First-principles data

1. tetragonal WO$_{3}$ [P4/nmm]: PET-OMat-S (machine-learned potential) (remark: doubtful) structural energy difference relative to the P21/c form -0.56 meV/atom
2. cubic HfO$_{2}$: PET-OMAD-S (machine-learned potential) structural energy difference relative to the P21/c form 68.71 meV/atom
3. cubic ZrO2 [Fm-3m]: DFT (PBE) (remark: doubtful: it includes the strain energy of another functional's geometry) structural energy difference relative to the P21/c form 70.04 meV/atom